Calculated properties

Task: estimate the PET-OMAD-S (machine-learned potential) result for gallium(II) sulfide (Pnnm).
Answer: Hill-averaged shear modulus G_H 21.43 GPa, Hill Young's modulus E_H 51.69 GPa, max. Γ phonon freq. (computed cell) 385.7 cm-1, polycrystalline Poisson's ratio ν (Hill average) 0.206, aggregate compressional wave velocity V_P 3.782 km s⁻¹ and polycrystalline shear wave velocity 2.300 km s⁻¹

Task: estimate the DFT-PBEsol result for In3CsBr4 (Cmmm).
Answer: Hill-averaged shear modulus G_H 6.00 GPa, Hill Young's modulus E_H 16.26 GPa, polycrystalline Poisson's ratio ν (Hill average) 0.355, aggregate compressional wave velocity V_P 2.450 km s⁻¹ and polycrystalline shear wave velocity 1.162 km s⁻¹

Task: estimate the PET-OMAD-S (machine-learned potential) result for V3Mo2Rh (P4/mmm).
Answer: Hill-averaged shear modulus G_H 64.67 GPa, Hill Young's modulus E_H 176.8 GPa, elastic stiffness c11 322.3 GPa, elastic stiffness c12 190.8 GPa, elastic stiffness c13 148.9 GPa and elastic stiffness c33 368.9 GPa

Q: What does PET-OMat-S (machine-learned potential) give for BiIn2LaTeS3 (Pm)?
A: The Hill-averaged shear modulus G_H is 13.26 GPa, the Hill Young's modulus E_H is 33.98 GPa, the max. Γ phonon freq. (computed cell) is 235.2 cm-1, the mixing enthalpy with respect to P2/m LaIn2BiTe4 and P2/m LaIn2BiS4 is -7.657 meV per atom, the polycrystalline Poisson's ratio ν (Hill average) is 0.281 and the aggregate compressional wave velocity V_P is 2.838 km s⁻¹.

Q: What does MACE-MPA-0 (machine-learned potential) give for AlZn2Ag4 (I4/mmm) (remark: doubtful: it relaxed to a cell whose proportions differ from the given one's by over 8%)?
A: The Hill-averaged shear modulus G_H is 20.45 GPa, the Hill Young's modulus E_H is 56.30 GPa, the elastic stiffness c11 is 87.78 GPa, the elastic stiffness c12 is 65.36 GPa, the elastic stiffness c13 is 73.70 GPa and the elastic stiffness c33 is 84.71 GPa.

Q: What does PET-OMat-S (machine-learned potential) give for AlGa3InP5 (Imm2)?
A: The Hill-averaged shear modulus G_H is 43.78 GPa, the Hill Young's modulus E_H is 109.6 GPa, the polycrystalline Poisson's ratio ν (Hill average) is 0.251, the hardness (Vickers, empirical estimate) is 6.611 GPa, the aggregate compressional wave velocity V_P is 5.863 km s⁻¹ and the polycrystalline shear wave velocity is 3.380 km s⁻¹.

Q: What does PET-OMat-S (machine-learned potential) give for NbPdZn2 (P4/mmm)?
A: The Hill-averaged shear modulus G_H is 43.92 GPa, the Hill Young's modulus E_H is 119.2 GPa, the elastic stiffness c11 is 197.7 GPa, the elastic stiffness c12 is 97.80 GPa, the elastic stiffness c13 is 131.2 GPa and the elastic stiffness c33 is 141.8 GPa.

Task: estimate the DFT-PBEsol result for MgSrBa2S4 (Cmmm).
Answer: Hill-averaged shear modulus G_H 25.76 GPa, Hill Young's modulus E_H 65.26 GPa, polycrystalline Poisson's ratio ν (Hill average) 0.267, aggregate compressional wave velocity V_P 4.566 km s⁻¹ and polycrystalline shear wave velocity 2.574 km s⁻¹